Calculated properties

crystal & system & functional & remark & result \\
\hline
oxygen vacancy in amorphous gallium–zinc oxide (Ga:Zn atomic ratio 2:1) & N = 168 atoms, sample 1, EF − E_CBM = 0, with respect to ½O2 & HSE06 & a learned potential made the glass; not checked against measurements & formation energy at the most stable site (charge +2) 3.16 eV; formation energy at the most stable site (charge 0) 2.76 eV \\
monoclinic ZrO2 & C on the O site, charge -1, spin 1/2, on the O site with 4 Zr at a mean 2.21 Å, about C1 symmetry, nucleus: Zr with 6 O at 2.07 to 2.32 Å and 1 C at 2.19 Å, 2.19 Å from the atom with the most spin & HSE06 & this charge is never the stable one & quadrupole coupling eQVzz/h of ⁹¹Zr -26.2 MHz; field-gradient asymmetry η 0.64; net spin on the atom (in its Voronoi cell) 0.024 electrons; net s spin on the atom (in its PAW sphere) 0.006 electrons; net p spin on the atom (in its PAW sphere) 0.004 electrons; net d spin on the atom (in its PAW sphere) 0.010 electrons \\